Computed values

Calculations on an N atom (bonded to 2 Al at 1.88 to 1.97 Å, 1 Si at 1.93 Å and 1 Ga at 2.12 Å; 3.3 Å from the defect's centre; 0.4 Å into the Al0.25Ga0.75N from the interface at the N face (000-1) of Al0.25Ga0.75N) at an N vacancy (charge +1; 3.3 Å into the Al0.25Ga0.75N from the interface at the N face (000-1) of Al0.25Ga0.75N) in a stack of Si3N4 on the polar faces of Al0.25Ga0.75N with r²SCAN ΔSCF on HSE06 geometries (remark: atoms' shifts narrowly missed their lab check; one small model of the interface) yield a ΔEB(N 1s) relative to the same atom in the defect-free system of 0.49 eV.
With PBEsol ΔSCF on r²SCAN+rVV10 geometries, we obtain for an N atom (in C5H14NOSn; bonded to 2 C and Sn, and to Zn of the surface) of the adsorbed product of the step O-Sn(iPr)(NMe2)2* + H2O → O-Sn(iPr)(NMe2)(OH)* + HNMe2 (earlier: Sn(iPr)(NMe2)3 binds at O-H and loses NMe2 as HNMe2) on hydroxylated (0001) surface of wurtzite ZnO with 5.6 bridging OH groups per nm² (adsorbate coverage of 0.92 per nm²) (remark: not checked against measurements; the slab has an unscreened polarization field; the product may have lower forms) a core-level N 1s binding-energy shift (relative to N bonded to 2 C and Sn in gaseous Sn(iPr)(NMe2)3) of -1.67 eV.
Calculations on an N atom (in C9H17N2Zr; bonded to 2 C and Zr; one of 2 alike) of reacted ZrCp(NMe2)3 (split into C9H17FN2Zr (with F from the slab, with no bond to the surface) and C2H6N (on Si)) on α-cristobalite SiO2(101) surface with 4.9 F atoms per nm² (adsorbate coverage of 0.61 per nm²) with HSE06 ΔSCF on r²SCAN+rVV10 geometries (remark: not checked against measurements; other products may be lower) yield a N 1s core-level shift (CLS) vs. gas-phase CpZr(NMe2)3 N bonded to 2 C and Zr, mean of 3 alike atoms of 0.54 eV.
With PBEsol ΔSCF on HSE06 geometries, we obtain for an N atom (bonded to 2 Al at 1.93 to 2.10 Å and 2 Ga at 1.93 to 1.96 Å; 3.2 Å from the defect's centre; 0.8 Å into the Al0.25Ga0.75N from the interface at the N face (000-1) of Al0.25Ga0.75N) at an N dangling bond (backed by three Al) (charge -1; 1.3 Å into the Al0.25Ga0.75N from the interface at the N face (000-1) of Al0.25Ga0.75N) in a stack of Al2O3 on Al0.25Ga0.75N(0001) (remark: atoms' shifts narrowly missed their lab check; one small model of the interface; the glass has partly ordered) a ΔEB(N 1s) relative to the same atom in the defect-free system of -0.30 eV, a N 1s core-level shift in the initial-state approximation, with respect to the same atom in the absence of the defect of -0.30 eV and a core-hole screening contribution to the N 1s shift with respect to the same atom in the absence of the defect of 0.00 eV.
Calculations on an N atom (in C9H17HfN2; bonded to 2 C and Hf, and to Si of the surface) of the adsorbed product of the step HfCp(NMe2)3 → Hf(C5H5)(NMe2)2* + NMe2* on clean Si(100)-p(2×2) surface with asymmetric dimers (adsorbate coverage of 0.85 per nm²) with PBEsol ΔSCF on r²SCAN+rVV10 geometries (remark: not checked against measurements; the product may have lower forms) yield a core-level shift of N 1s, referenced to N bonded to 2 C and Hf in isolated HfCp(NMe2)3, mean of 3 such atoms of 1.43 eV.
Calculations on interstitial Ir in β-Si3N4 (space group P63/m) (charge +3, atom: N with 3 Si at 1.78 to 1.82 Å and 1 Ir at 2.27 Å, 2.3 Å from the defect) with r²SCAN ΔSCF (remark: such values missed their lab check) yield a nitrogen 1s core-electron binding energy minus its value at the same site in the defect-free lattice of 2.49 eV, a N 1s BE shift referenced to the mean over N sites in the pristine host of 2.59 eV, an initial-state N 1s binding-energy shift with respect to the corresponding site in the pristine crystal of 3.06 eV and a final-state term of the N 1s CLS (referenced to the equivalent site in the defect-free bulk) of -0.57 eV.
Calculations on an N atom (bonded to 2 C and Hf; one of 2 alike) of intact adsorbed Hf(NMe2)4 on clean Ge(100)-p(2×2) surface with asymmetric dimers (adsorbate coverage of 0.78 per nm²) with HSE06 ΔSCF on r²SCAN+rVV10 geometries (remark: not checked against measurements) yield a ΔEB(N 1s) vs. N bonded to 2 C and 1 Hf in Hf(NMe2)4(g) of 0.02 eV.
With r²SCAN ΔSCF, we obtain for an N atom (bonded to 6 Ti at 2.06 to 2.13 Å; 3.5 Å from the defect's centre; 2.1 Å into the electrode from the electrode's outer plane) at interstitial H (3.2 Å into the electrode from the electrode's outer plane) in a stack of TiN(001)/amorphous HfO2/TiN(001) (remark: atoms' shifts narrowly missed their lab check; one small model of the interface; the stack has a lower, rebuilt form) a ΔEB(N 1s) relative to the same atom in the defect-free system of -0.07 eV.
Calculations on an N atom (bonded to 3 C and Al) of gaseous trihydrido(trimethylamine)aluminium (AlH3(NMe3)) (single molecule in vacuum) with CCSD(T) with a fixed core hole on r²SCAN+rVV10 geometries (remark: its lab check passed, but lacked some of these elements) yield a XPS chemical shift of N 1s vs. N bonded to 3 H in NH3(g) of 1.08 eV.
Calculations on an N atom (in C4H12NSi; bonded to 2 C and Si, and to Hf of the surface) of the adsorbed product of the step O-H* + SiH2(NEt2)2 → O-SiH2(NEt2)* + HNEt2 on OH-terminated m-HfO2(-111) (terminal OH: 2.3 nm⁻², bridging OH: 2.3 nm⁻²) (adsorbate coverage of 0.76 per nm²) with HSE06 ΔSCF on r²SCAN+rVV10 geometries (remark: not checked against measurements; the product may have lower forms) yield a core-level N 1s binding-energy shift relative to N bonded to 2 C and Si in gaseous SiH2(NEt2)2 of 0.27 eV.
With LAK ΔSCF on r²SCAN geometries, we obtain for an N atom (bonded to 6 Ta at 2.19 to 2.29 Å; 3.1 Å from the defect's centre; 2.3 Å into the electrode from the electrode's outer plane) at an N vacancy (in the electrode's outer plane) in a stack of amorphous Al2O3 between TaN(001) electrodes with 4.8 more O per nm² (remark: atoms' shifts narrowly missed their lab check; one small model of the interface; the stack has a lower, rebuilt form) a ΔEB(N 1s) relative to the same atom in the defect-free system of -0.40 eV.
With RPBE ΔSCF on r²SCAN+rVV10 geometries, we obtain for an N atom (bonded to 2 C and Ta; N-C 1.44 to 1.46 Å, N-Ta 2.05 Å) of intact adsorbed Ta(NMe2)5 on bare TiN(100) (coverage 0.86 per nm²) (remark: not checked against measurements; the hole is probably overscreened in this small cell) a core-level N 1s binding-energy shift (relative to N bonded to 2 C and Ta in gaseous Ta(NMe2)5, a mean over 5 such atoms, after adding the adsorbate-free surface's work function) of -1.59 eV.
Calculations on an N atom (bonded to 2 C and Hf, and to La of the surface; one of 3 alike) of intact adsorbed Hf(NMe2)4 on pristine hexagonal La2O3(0001) (adsorbate coverage of 0.83 per nm²) with HSE06 ΔSCF on r²SCAN+rVV10 geometries (remark: not checked against measurements; a little less sure, as it converged slowly) yield a ΔEB(N 1s) vs. N bonded to 2 C and 1 Hf in Hf(NMe2)4(g) of -0.53 eV.
Calculations on an N atom (bonded to 2 C) of gaseous 1,2,4-triazole (isolated molecule) with CCSD(T) with a fixed core hole on r²SCAN+rVV10 geometries yield a XPS chemical shift of N 1s vs. N bonded to 3 H in NH3(g) of -0.48 eV.
With PBEsol ΔSCF on r²SCAN+rVV10 geometries, we obtain for an N atom (in C4H12N2Zr; bonded to 2 C and Zr) of the adsorbed product of the step O-H* + O-Zr(NMe2)3* → (O)2Zr(NMe2)2* + HNMe2 (earlier: Zr(NMe2)4 binds at O-H and loses NMe2 as HNMe2) on amorphous InGaZnO4 with 6.9 OH per nm² (coverage 0.86 per nm²) (remark: not checked against measurements; one small patch, and a learned potential made the glass; the surface is metastable, as it has a lower form; the product may have lower forms) a N 1s binding energy shift with respect to N bound to 2 C and one Zr in gas-phase TDMAZr of -0.64 eV.
Calculations on an N atom (bonded to 1 Si at 1.78 Å and 3 Ga at 2.00 to 2.01 Å; bonded to the added Si; 1.5 Å into the GaN from the interface at the Ga face (0001) of GaN) at a Ga dangling bond (backed by three N) with Si in place of the Ga (charge +1; spin moment 1 μB; 1.0 Å into the GaN from the interface at the Ga face (0001) of GaN) in a stack of Al2SiO5 on (0001)-oriented GaN with HSE06 ΔSCF (remark: atoms' shifts narrowly missed their lab check; one small model of the interface; the mean of any spin-split line) yield a N 1s CLS vs. the mean BE in the defect-free GaN interior of 0.98 eV.
Calculations on an N atom (bonded to 1 H at 1.02 Å and 2 Si at 1.72 to 1.74 Å; bonded to the added H; 0.1 Å into the amorphous Si3N4 from the interface) at interstitial H (charge +1; 0.9 Å into the amorphous Si3N4 from the interface) in a stack of Si3N4-covered Si(001) with HSE06 ΔSCF (remark: atoms' shifts narrowly missed their lab check; one small model of the interface; a bond of the stack has broken) yield a ΔEB(N 1s) relative to the same atom in the defect-free system of 0.72 eV.
Calculations on an N atom (bonded to 4 Si at 1.75 to 1.93 Å; 2.1 Å from the defect's centre; 4.2 Å into the amorphous Si3N4 from the interface at the N face (000-1) of GaN) at an N vacancy (charge +1; 4.0 Å into the amorphous Si3N4 from the interface at the N face (000-1) of GaN) in a stack of Si3N4/GaN system (polar GaN orientations) with HSE06 ΔSCF (remark: atoms' shifts narrowly missed their lab check; one small model of the interface) yield a ΔEB(N 1s) relative to the same atom in the defect-free system of 1.94 eV.
Calculations on C_B in h-BN (space group P6_3/mmc, #194) (at the measured lattice, charge -1, atom: N with 2 B at 1.43 Å and 1 C at 1.49 Å, 1.5 Å from the defect) with PBEsol ΔSCF on r²SCAN geometries (remark: such values missed their lab check) yield a ΔEB(N 1s) relative to the perfect crystal of -0.95 eV.
With HSE06 ΔSCF, we obtain for an N atom (bonded to 4 Si at 1.79 to 1.93 Å; 4.4 Å from the defect's centre; 0.6 Å into the amorphous Si2N2O from the interface) at an N vacancy (charge +1; 3.2 Å into the amorphous Si2N2O from the interface) in a stack of Si2N2O on Si(001) (remark: atoms' shifts narrowly missed their lab check; one small model of the interface) a N 1s binding energy shift relative to the average inside the defect-free amorphous Si2N2O of 1.48 eV.
With r²SCAN ΔSCF, we obtain for an N atom (bonded to 5 Ta at 2.06 to 2.21 Å; 2.4 Å from the defect's centre; 2.1 Å into the electrode from the electrode's outer plane) at interstitial O (3.4 Å into the electrode from the electrode's outer plane) in a stack of monoclinic HfO2(001) slab confined between the (001) faces of two TaN electrodes (remark: atoms' shifts narrowly missed their lab check; one small model of the interface; the stack has a lower, rebuilt form; includes a wider rearrangement of the stack) a ΔEB(N 1s) relative to the same atom in the defect-free system of -0.78 eV.
Calculations on an N atom (bonded to 2 H and C, and to Ir of the surface) of intact adsorbed MeNH2 on clean Ir(111) surface (adsorbate coverage of 0.98 per nm²) with RPBE ΔSCF on r²SCAN+rVV10 geometries (remark: not checked against measurements) yield a core-level N 1s binding-energy shift (relative to N bonded to 2 H and C in gaseous MeNH2, after adding the adsorbate-free surface's work function) of 0.25 eV.
Calculations on a nearest-neighbor Ga_As–N_As pair in ZB GaAs (charge -2, atom: N with 4 Ga at 2.03 to 2.12 Å, part of the defect) with r²SCAN ΔSCF (remark: such values missed their lab check; one k-point can split like atoms by about 0.3 eV) yield a N 1s core-level binding energy shift relative to substitutional N on the As site in charge state 0 of -0.59 eV, an initial-state component of the N 1s XPS chemical shift, referenced to nitrogen substituting for arsenic in the 0 charge state of -0.59 eV and a final-state contribution to the N 1s core-level shift relative to N on the As site in charge state 0 of 0.00 eV.
With r²SCAN ΔSCF, we obtain for F on O's site next to N on O's site in HfSiO4 (space group I41/amd) (charge 0, atom: N with 1 Si at 1.62 Å and 2 Hf at 2.08 to 2.13 Å, part of the defect) (remark: such values missed their lab check) a N 1s core-level binding energy shift relative to substitutional N on the O site in charge state -1 of 0.76 eV, an initial-state component of the N 1s XPS chemical shift, referenced to nitrogen substituting for oxygen in the -1 charge state of 0.67 eV and a final-state contribution to the N 1s core-level shift relative to N on the O site in charge state -1 of 0.09 eV.
Calculations on an N atom (in C11H25HfN3; bonded to H, 2 C and Hf; donating an H bond to O) of reacted HfCp(NMe2)3 (turned into C11H25HfN3 (with H2 from the slab, on O)) on hydroxylated β-Ga2O3(010) surface with 5.8 terminal and 5.8 bridging OH groups per nm² (adsorbate coverage of 0.73 per nm²) with PBEsol ΔSCF on r²SCAN+rVV10 geometries (remark: not checked against measurements; other products may be lower) yield a core-level shift of N 1s, referenced to N bonded to 2 C and Hf in isolated HfCp(NMe2)3, mean of 3 such atoms of 1.85 eV.
Calculations on an N atom (bonded to 2 C and Si) of intact adsorbed SiH2(NMe2)2 on clean Cu(111) surface (adsorbate coverage of 1.14 per nm²) with r²SCAN ΔSCF on r²SCAN+rVV10 geometries (remark: not checked against measurements; the hole is probably overscreened in this small cell) yield a core-level N 1s binding-energy shift (relative to N bonded to 2 C and Si in gaseous SiH2(NMe2)2, after adding the adsorbate-free surface's work function) of -0.47 eV and a final-state (screening) part of the N 1s shift (relative to N bonded to 2 C and Si in gaseous SiH2(NMe2)2, after adding the adsorbate-free surface's work function) of -2.15 eV.
With r²SCAN ΔSCF on r²SCAN+rVV10 geometries, we obtain for an N atom (bonded to 2 C and Al, and to Ru of the surface; one of 2 alike) of intact adsorbed Al(NMe2)3 on 1 ML H(fcc)/Ru(0001) (adsorbate coverage of 0.99 per nm²) (remark: not checked against measurements; a bond of the surface opens) a core-level N 1s binding-energy shift (relative to N bonded to 2 C and Al in gaseous Al(NMe2)3, after adding the adsorbate-free surface's work function) of -0.72 eV, an initial-state part of the N 1s shift (relative to N bonded to 2 C and Al in gaseous Al(NMe2)3, after adding the adsorbate-free surface's work function) of 1.99 eV and a final-state (screening) part of the N 1s shift (relative to N bonded to 2 C and Al in gaseous Al(NMe2)3, after adding the adsorbate-free surface's work function) of -2.71 eV.
With r²SCAN ΔSCF on r²SCAN+rVV10 geometries, we obtain for an N atom (bonded to H, and to Si of the surface) of intact adsorbed NH on Si0.5Ge0.5(100)-2×1 with 1 ML of H (one on every dimer atom) (adsorbate coverage of 0.82 per nm²) (remark: not checked against measurements; one random arrangement of the alloy; at best metastable, as a reacted form is lower; a bond of the surface opens) a XPS chemical shift of N 1s vs. N bonded to 3 H in NH3(g) of -4.95 eV, a N 1s initial-state shift vs. N bound to 3 H in NH3(g) of -0.53 eV and a final-state component ΔE_final of the N 1s shift from N bonded to 3 H in NH3 gas of -4.42 eV.
With r²SCAN ΔSCF on r²SCAN+rVV10 geometries, we obtain for an N atom (bonded to N and O) of intact adsorbed N2O on clean monoclinic ZrO2(-111) surface (adsorbate coverage of 0.75 per nm²) (remark: not checked against measurements; less sure, as electrons probably drifted into a level that the hole pulls down) a core-level N 1s binding-energy shift (relative to N bonded to N and O in gaseous N2O) of -1.34 eV and a final-state (screening) part of the N 1s shift (relative to N bonded to N and O in gaseous N2O) of -2.03 eV.
With PBEsol ΔSCF on r²SCAN geometries, we obtain for a nearest-neighbor Ca_Ga–Si_Ga pair in wurtzite GaN (charge 0, atom: N with 1 Si at 1.72 Å, 2 Ga at 1.95 to 1.96 Å and 1 Ca at 2.26 Å, 1.7 Å from the defect) (remark: such values missed their lab check) a ΔEB(N 1s) relative to the perfect crystal of -0.32 eV.
Calculations on an N atom (bonded to 2 H and C, and to Al of the surface) of intact adsorbed aniline on clean amorphous Al2O3 (adsorbate coverage of 0.90 per nm²) with PBEsol ΔSCF on r²SCAN+rVV10 geometries (remark: not checked against measurements; one small patch, and a learned potential made the glass) yield a ΔEB(N 1s) relative to N bound to 2 H and C in aniline vapor of 1.87 eV.
Calculations on an N atom (in H3NSi3; bonded to 3 Si, and to 2 Ta of the surface) of reacted trisilylamine (split into H3NSi3 (on Ta) and 6 × H (on Ta)) on clean Ta(110) surface (adsorbate coverage of 0.81 per nm²) with r²SCAN ΔSCF on r²SCAN+rVV10 geometries (remark: not checked against measurements; other products may be lower) yield a work-function-corrected N 1s binding energy shift vs. N with 3 bonded Si neighbours in SiH3(NSi2H6) vapour (Φ of the adsorbate-free surface added) of -1.14 eV, a nitrogen 1s chemical shift (initial-state part, relative to nitrogen bonded to 3 Si in SiH3(NSi2H6) vapour, after adding the work function of the surface without adsorbates) of 2.15 eV and a final-state (FS) term of the N 1s CLS (ref. N bound to 3 Si in SiH3(NSi2H6) gas, adsorbate-free surface WF added) of -3.29 eV.